Calculated properties

formula & space group & case & theory & remark & result & observed \\
\hline
In2Al2P3Sb & Amm2 & - & PET-OMat-S (machine-learned potential) & - & Hill shear modulus 30.97 GPa; Young's modulus (Voigt–Reuss–Hill average) 79.16 GPa; VRH Poisson's ratio 0.278; calculated Vickers hardness (empirical relation) 4.676 GPa; isotropic aggregate VP 4.996 km s⁻¹; polycrystalline transverse sound velocity 2.770 km s⁻¹ & - \\
HfAs & Fm-3m & - & PET-OMAD-S (machine-learned potential) & - & Hill shear modulus 53.92 GPa; Young's modulus (Voigt–Reuss–Hill average) 142.6 GPa; second-order elastic constant C11 319.5 GPa; second-order elastic constant C12 40.45 GPa; second-order elastic constant C44 24.91 GPa; VRH Poisson's ratio 0.322 & - \\
Pb4Sn3Ge & P-43m & - & MACE-MPA-0 (machine-learned potential) & - & Hill shear modulus 8.05 GPa; Young's modulus (Voigt–Reuss–Hill average) 22.06 GPa; second-order elastic constant C11 36.99 GPa; second-order elastic constant C12 24.14 GPa; second-order elastic constant C44 9.35 GPa; VRH Poisson's ratio 0.371 & - \\
ZrTaSi4 & Amm2 & - & SevenNet-0 (machine-learned potential) & - & Hill shear modulus 55.65 GPa; Young's modulus (Voigt–Reuss–Hill average) 148.6 GPa & - \\
AuAgSb & P4/nmm & - & MACE-MPA-0 (machine-learned potential) & - & Hill shear modulus 10.88 GPa; Young's modulus (Voigt–Reuss–Hill average) 30.97 GPa; second-order elastic constant C11 79.64 GPa; second-order elastic constant C12 47.37 GPa; second-order elastic constant C13 67.46 GPa; second-order elastic constant C33 114.7 GPa & - \\
Rb2BiPb3 & R-3m & - & SevenNet-l3i5 (machine-learned potential) & - & Hill shear modulus 6.75 GPa; Young's modulus (Voigt–Reuss–Hill average) 18.57 GPa; second-order elastic constant C11 33.72 GPa; second-order elastic constant C12 19.37 GPa; second-order elastic constant C13 19.69 GPa; second-order elastic constant C33 38.73 GPa & - \\
La2YTaO7 & Cmmm & - & MACE-MPA-0 (machine-learned potential) & - & Hill shear modulus 71.73 GPa; Young's modulus (Voigt–Reuss–Hill average) 183.8 GPa & - \\
Co2PtPdNi4 & Pmmm & - & MACE-MPA-0 (machine-learned potential) & - & Hill shear modulus 97.65 GPa; Young's modulus (Voigt–Reuss–Hill average) 252.4 GPa; VRH Poisson's ratio 0.292; isotropic aggregate VP 5.479 km s⁻¹; polycrystalline transverse sound velocity 2.967 km s⁻¹; θD^el 427.7 K & - \\
wurtzite BeSe & - & - & PET-MAD-S 1.6 (machine-learned potential) & - & Hill shear modulus 53.01 GPa; Young's modulus (Voigt–Reuss–Hill average) 129.3 GPa; second-order elastic constant C11 155.1 GPa; second-order elastic constant C12 45.58 GPa; second-order elastic constant C13 28.83 GPa; second-order elastic constant C33 174.9 GPa & - \\
CuAu-ordered InGaSb2 & - & - & r²SCAN & doubtful & Hill shear modulus 25.19 GPa; Young's modulus (Voigt–Reuss–Hill average) 63.58 GPa; second-order elastic constant C11 81.33 GPa; second-order elastic constant C12 20.52 GPa; second-order elastic constant C13 31.68 GPa; second-order elastic constant C33 69.83 GPa & - \\
BaSrZr2O6 & Amm2 & - & rigid-ion Morse (force field) & doubtful & Hill shear modulus 101.7 GPa; Young's modulus (Voigt–Reuss–Hill average) 256.8 GPa; VRH Poisson's ratio 0.263; isotropic aggregate VP 7.427 km s⁻¹; polycrystalline transverse sound velocity 4.211 km s⁻¹; θD^el 570.6 K & - \\
In6AlP4As3 & R3m & - & GFN1-xTB (tight binding) & - & Hill shear modulus 19.52 GPa; Young's modulus (Voigt–Reuss–Hill average) 52.90 GPa; second-order elastic constant C11 89.73 GPa; second-order elastic constant C12 46.72 GPa; second-order elastic constant C13 42.83 GPa; second-order elastic constant C33 104.8 GPa & - \\
TiN & - & on the lattice of HfN & PET-OMAD-S (machine-learned potential) & - & Hill shear modulus 93.22 GPa; Young's modulus (Voigt–Reuss–Hill average) 222.3 GPa; second-order elastic constant C11 203.6 GPa; second-order elastic constant C12 78.80 GPa; second-order elastic constant C44 122.0 GPa; VRH Poisson's ratio 0.192 & unstrained TiN (cubic, Fm-3m): shear modulus = 192 GPa, Young's modulus = 370 GPa, Poisson's ratio = 0.19 \\
Na2PdAs2 & Cmcm & - & PBE & - & Hill shear modulus 7.45 GPa; Young's modulus (Voigt–Reuss–Hill average) 20.42 GPa; VRH Poisson's ratio 0.371; isotropic aggregate VP 2.907 km s⁻¹; polycrystalline transverse sound velocity 1.316 km s⁻¹; θD^el 154.6 K & - \\
Ni3Au & R-3m & - & EAM (force field) & - & Hill shear modulus 40.61 GPa; Young's modulus (Voigt–Reuss–Hill average) 110.5 GPa; second-order elastic constant C11 194.6 GPa; second-order elastic constant C12 103.4 GPa; second-order elastic constant C13 92.11 GPa; second-order elastic constant C33 221.0 GPa & - \\
ZnZrO3 & R3c & - & SevenNet-l3i5 (machine-learned potential) & - & Hill shear modulus 58.39 GPa; Young's modulus (Voigt–Reuss–Hill average) 154.5 GPa; second-order elastic constant C11 248.0 GPa; second-order elastic constant C12 121.2 GPa; second-order elastic constant C13 97.94 GPa; second-order elastic constant C33 193.3 GPa & - \\
LiCuIBr & P3m1 & - & r²SCAN & - & Hill shear modulus 9.45 GPa; Young's modulus (Voigt–Reuss–Hill average) 25.44 GPa; second-order elastic constant C11 46.63 GPa; second-order elastic constant C12 25.47 GPa; second-order elastic constant C13 16.70 GPa & - \\
SiSn & P3m1 & - & GFN1-xTB (tight binding) & - & Hill shear modulus 21.05 GPa; Young's modulus (Voigt–Reuss–Hill average) 56.52 GPa; second-order elastic constant C11 91.23 GPa; second-order elastic constant C12 47.22 GPa; second-order elastic constant C13 41.56 GPa; second-order elastic constant C33 95.20 GPa & - \\
Sn4Ge9C3 & P3m1 & - & PET-OMAD-S (machine-learned potential) & - & Hill shear modulus 36.17 GPa; Young's modulus (Voigt–Reuss–Hill average) 93.21 GPa; second-order elastic constant C11 117.6 GPa; second-order elastic constant C12 46.82 GPa; second-order elastic constant C13 45.08 GPa; second-order elastic constant C33 156.1 GPa & - \\
Hf3S5Se & P3m1 & - & PET-OMat-S+D3(BJ) (machine-learned potential) & - & Hill shear modulus 28.91 GPa; Young's modulus (Voigt–Reuss–Hill average) 70.52 GPa; second-order elastic constant C11 136.0 GPa; second-order elastic constant C12 29.31 GPa; second-order elastic constant C13 11.19 GPa; second-order elastic constant C33 50.43 GPa & - \\
Hf3Si3N8 & P-6 & - & MACE-MPA-0 (machine-learned potential) & - & Hill shear modulus 18.59 GPa; Young's modulus (Voigt–Reuss–Hill average) 53.40 GPa; second-order elastic constant C11 166.2 GPa; second-order elastic constant C12 156.0 GPa; second-order elastic constant C13 91.55 GPa; second-order elastic constant C33 251.4 GPa & - \\
Ni2AlSb & P4mm & - & MACE-MPA-0 (machine-learned potential) & - & Hill shear modulus 13.24 GPa; Young's modulus (Voigt–Reuss–Hill average) 37.96 GPa; second-order elastic constant C11 99.55 GPa; second-order elastic constant C12 97.51 GPa; second-order elastic constant C13 67.97 GPa; second-order elastic constant C33 207.5 GPa & - \\
CuAl5 & P-3m1 & on the lattice of TiAl5 & PET-MAD-S 1.6 (machine-learned potential) & - & Hill shear modulus 14.75 GPa; Young's modulus (Voigt–Reuss–Hill average) 41.40 GPa; second-order elastic constant C11 98.27 GPa; second-order elastic constant C12 57.47 GPa; second-order elastic constant C13 53.81 GPa; second-order elastic constant C33 117.9 GPa & - \\
TaNbC2 & P-6 & - & SevenNet-0 (machine-learned potential) & - & Hill shear modulus 80.52 GPa; Young's modulus (Voigt–Reuss–Hill average) 221.5 GPa; second-order elastic constant C11 375.2 GPa; second-order elastic constant C12 261.1 GPa; second-order elastic constant C13 230.1 GPa; second-order elastic constant C33 486.8 GPa & - \\
SnSi5 & I-4m2 & on the lattice of GeSi5 & PBEsol & - & Hill shear modulus 48.38 GPa; Young's modulus (Voigt–Reuss–Hill average) 127.0 GPa; second-order elastic constant C11 180.1 GPa; second-order elastic constant C12 71.83 GPa; second-order elastic constant C13 88.01 GPa; second-order elastic constant C33 157.6 GPa & - \\
CsRbOs4O12 & I-4m2 & - & MACE-MPA-0 (machine-learned potential) & doubtful & Hill shear modulus 58.64 GPa; Young's modulus (Voigt–Reuss–Hill average) 150.7 GPa; second-order elastic constant C11 201.7 GPa; second-order elastic constant C12 61.03 GPa; second-order elastic constant C13 87.02 GPa; second-order elastic constant C33 176.3 GPa & - \\
CsKPtF6 & F-43m & - & PBEsol & - & Hill shear modulus 8.47 GPa; Young's modulus (Voigt–Reuss–Hill average) 21.86 GPa; second-order elastic constant C11 29.57 GPa; second-order elastic constant C12 11.33 GPa; second-order elastic constant C44 8.06 GPa & - \\
Mg5Cd2O7 & R-3m & - & MACE-MPA-0 (machine-learned potential) & - & Hill shear modulus 79.26 GPa; Young's modulus (Voigt–Reuss–Hill average) 200.6 GPa; second-order elastic constant C11 255.4 GPa; second-order elastic constant C12 85.79 GPa; second-order elastic constant C13 80.34 GPa; second-order elastic constant C33 280.3 GPa & - \\
BaSr3F8 & Pm-3m & - & PBE & - & Hill shear modulus 28.97 GPa; Young's modulus (Voigt–Reuss–Hill average) 75.07 GPa; second-order elastic constant C11 106.6 GPa; second-order elastic constant C12 38.54 GPa; second-order elastic constant C44 26.01 GPa & - \\
Sc7InN8 & C2/m & - & PET-OMAD-S (machine-learned potential) & - & Hill shear modulus 144.8 GPa; Young's modulus (Voigt–Reuss–Hill average) 348.9 GPa & - \\
Sc4AlN5 & R-3m & - & MACE-MPA-0 (machine-learned potential) & - & Hill shear modulus 150.7 GPa; Young's modulus (Voigt–Reuss–Hill average) 364.4 GPa; second-order elastic constant C11 423.9 GPa; second-order elastic constant C12 117.3 GPa; second-order elastic constant C13 84.64 GPa; second-order elastic constant C33 457.6 GPa & - \\
YAg2GaH8 & I-4 & - & PET-MAD-S 1.6 (machine-learned potential) & - & Hill shear modulus 16.25 GPa; Young's modulus (Voigt–Reuss–Hill average) 44.00 GPa; second-order elastic constant C11 61.56 GPa; second-order elastic constant C12 41.54 GPa; second-order elastic constant C13 42.43 GPa; second-order elastic constant C33 80.60 GPa & - \\